With r²SCAN + transition-state theory with r²SCAN vibrations, we obtain for the Pd atom adsorbed on the Pd termination of Fe₂P-type Pd₂Si(10-11) (unreconstructed surface, lowest-energy termination) (remark: this method missed its lab check on pure metals' adatoms; the vibrations may not be converged with the k-points; the crystal distorts easily, so it may depend on the cell; may be far off, as the crystal is nearly unstable; the path runs obliquely to this direction) a log10 of the defect diffusion coefficient along [010] in cm²/s at 300 °C of -11.8, a log10 of the mass-transfer surface diffusivity δ_s·D_s in cm^3/s along [010] at 100 °C, stoichiometric composition of -25.9, a log10 of the mass-transfer surface diffusivity δ_s·D_s in cm^3/s along [010] at 300 °C, stoichiometric composition of -20.5 and a log10 of the mass-transfer surface diffusivity δ_s·D_s in cm^3/s along [010] at 400 °C, stoichiometric composition of -18.9.

Calculations on Sc vacancy in ScSi [Cmcm] with PBEsol + transition-state theory with r²SCAN vibrations (remark: the same calculation in r2SCAN missed its lab check on diffusion in compounds) yield a log10 of the defect diffusion coefficient along the b axis in cm²/s at 300 °C of -25.1.

With r²SCAN + transition-state theory with r²SCAN vibrations, we obtain for the Si vacancy on the Os/Si-terminated (110) surface of CsCl-type OsSi (bulk-terminated surface) (remark: this method missed its lab check on pure metals' adatoms; this ideal face wouldn't be stable in equilibrium; uses lower magnetic states in which it wasn't relaxed) a log10 of the defect diffusion coefficient along [001] in cm²/s at 300 °C of -6.7, a log10 of the mass-transfer surface diffusivity δ_s·D_s in cm^3/s along [001] at 100 °C, stoichiometric composition of -52.6, a log10 of the mass-transfer surface diffusivity δ_s·D_s in cm^3/s along [001] at 300 °C, stoichiometric composition of -37.5 and a log10 of the mass-transfer surface diffusivity δ_s·D_s in cm^3/s along [001] at 400 °C, stoichiometric composition of -33.3.

With PBEsol + transition-state theory with r²SCAN vibrations, we obtain for Si on Hf's site paired with one Hf vacancy in HfSi2 [Cmcm] (remark: the same calculation in r2SCAN missed its lab check on diffusion in compounds; a lower path may exist) a log₁₀ of the defect's own diffusivity parallel to a (cm²/s, not multiplied by defect concentration) at 300 °C of -33.5.

Calculations on atomic Si adsorbed on the Rh/Si-terminated (101) facet of RhSi (structure type MnP) (top atoms rearranged into the most stable geometry found in the bulk-terminated surface cell) with r²SCAN + transition-state theory with r²SCAN vibrations (remark: this method missed its lab check on pure metals' adatoms) yield a log10 of the defect diffusion coefficient along [010] in cm²/s at 300 °C of -5.3, a log10 of the mass-transfer surface diffusivity δ_s·D_s in cm^3/s along [010] at 100 °C, stoichiometric composition of -28.0, a log10 of the mass-transfer surface diffusivity δ_s·D_s in cm^3/s along [010] at 300 °C, stoichiometric composition of -21.6 and a log10 of the mass-transfer surface diffusivity δ_s·D_s in cm^3/s along [010] at 400 °C, stoichiometric composition of -19.8.

Calculations on the Al adatom on the Al/Lu-terminated L1_2 Al₃Lu(111) surface (bulk-terminated surface) with RPBE + transition-state theory with r²SCAN vibrations (remark: the same calculation in r2SCAN missed its lab check on pure metals' adatoms; this ideal face wouldn't be stable in equilibrium) yield a common logarithm of the diffusion coefficient of the individual defect in cm²/s at 300 °C of -7.6.

Calculations on the Ni adatom on Al-terminated D513 Ni2Al3(10-10) (ideal cut, lowest-energy termination) with PBEsol + transition-state theory with r²SCAN vibrations (remark: the same calculation in r2SCAN missed its lab check on pure metals' adatoms; a lower form of the defect may exist) yield a base-10 logarithm of the defect diffusion coefficient (cm²/s) across [010] at 300 °C of -13.8, a log10 of the surface-layer thickness–diffusivity product for mass transport (δD, cm^3 s^-1), 100 °C, across [010], at exact stoichiometry of -42.0, a log10 of the surface-layer thickness–diffusivity product for mass transport (δD, cm^3 s^-1), 300 °C, across [010], at exact stoichiometry of -30.6 and a log10 of the surface-layer thickness–diffusivity product for mass transport (δD, cm^3 s^-1), 400 °C, across [010], at exact stoichiometry of -27.4.

With r²SCAN + transition-state theory with r²SCAN vibrations, we obtain for Lu–vacancy pair on the Al sublattice in Al₂Lu [Fd-3m] (remark: this method missed its lab check on diffusion in compounds) a lg D of the migrating defect, D in cm² s⁻¹, 300 °C of -14.1.

With r²SCAN + transition-state theory with r²SCAN vibrations, we obtain for a V(Al) center in Al₂Ti [Cmmm] (with lattice parameters ordered a < b) (remark: this method missed its lab check on diffusion in compounds) a log₁₀ of the defect's own diffusivity parallel to a (cm²/s, not multiplied by defect concentration) at 300 °C of -11.8.

With PBEsol + transition-state theory with r²SCAN vibrations, we obtain for paired Ca and Si vacancies in CaSi₂ [R-3m] (remark: the same calculation in r2SCAN missed its lab check on diffusion in compounds; a lower path may exist) a log10 of the defect diffusion coefficient along the c axis in cm²/s at 300 °C of -27.4.

Calculations on an Auᵢ center in AuAl [P2₁/m] (angle between the a and c axes of 92°) with RPBE + transition-state theory with r²SCAN vibrations (remark: the same calculation in r2SCAN missed its lab check on diffusion in compounds) yield a log₁₀(D_def/(cm² s⁻¹)) at 300 °C across (001) of -8.8.

With RPBE + transition-state theory with r²SCAN vibrations, we obtain for an Osᵢ center in Os₂Al₃ [I4/mmm] (remark: the same calculation in r2SCAN missed its lab check on diffusion in compounds; its lowest form is Os on Al's site plus Al interstitial; a lower path may exist; uses lower magnetic states in which it wasn't relaxed) a log10 of the defect diffusion coefficient along the c axis in cm²/s at 300 °C of -9.6.

With r²SCAN + transition-state theory with r²SCAN vibrations, we obtain for Si–vacancy pair on the Ti sublattice in TiSi [Pnma] (remark: this method missed its lab check on diffusion in compounds; its lowest form is 2 × Ti vacancy plus Si interstitial; a lower path may exist; uses lower magnetic states in which it wasn't relaxed) a log10 of the defect diffusion coefficient along the b axis in cm²/s at 300 °C of -23.8.

With r²SCAN + transition-state theory with r²SCAN vibrations, we obtain for Si on Ir's site paired with one Ir vacancy in IrSi [Pnma] (remark: this method missed its lab check on diffusion in compounds; the perfect crystal would probably distort at 0 K; a lower path may exist; the crystal distorts easily, so it may depend on the cell) a log10 of the defect diffusion coefficient along the b axis in cm²/s at 300 °C of -24.9.

With r²SCAN + transition-state theory with r²SCAN vibrations, we obtain for paired Pd and Si vacancies in PdSi [Pnma] (remark: this method missed its lab check on diffusion in compounds; a lower path may exist) a log10 of the defect diffusion coefficient along the c axis in cm²/s at 300 °C of -10.1.

Calculations on paired Hf and Al vacancies in HfAl [Cmcm] with PBEsol + transition-state theory with r²SCAN vibrations (remark: the same calculation in r2SCAN missed its lab check on diffusion in compounds; a lower path may exist) yield a log₁₀ of the defect's own diffusivity parallel to a (cm²/s, not multiplied by defect concentration) at 300 °C of -7.8.